{"compound": "Ti3Cr2Cu2Se8", "space_group": "P-3m1, trigonal", "method": "r²SCAN+rVV10", "density ρ [g cm⁻³]": 5.67, "decomposition energy ΔE_d (compound minus competing phases) [meV per atom]": 93, "crystal binding energy relative to isolated atoms [eV/atom]": 4.39, "DOS at the Fermi level [per eV per atom]": 0.35}
{"compound": "manganese(II) bicarbonate (Mn(HCO3)2)", "space_group": "C2/c, monoclinic", "method": "r²SCAN+U+rVV10", "density ρ [g cm⁻³]": 2.99}
{"compound": "SrLi2KAs2", "space_group": "P-3m1, trigonal", "system": "spin polarisation off", "method": "r2SCAN", "density ρ [g cm⁻³]": 3.15, "crystal binding energy relative to isolated atoms [eV/atom]": 2.75, "DOS at the Fermi level [per eV per atom]": 0.707}
{"compound": "TlNi3KS2", "space_group": "R-3m, rhombohedral", "method": "r²SCAN+rVV10", "density ρ [g cm⁻³]": 5.63, "crystal binding energy relative to isolated atoms [eV/atom]": 3.93, "DOS at the Fermi level [per eV per atom]": 0.132}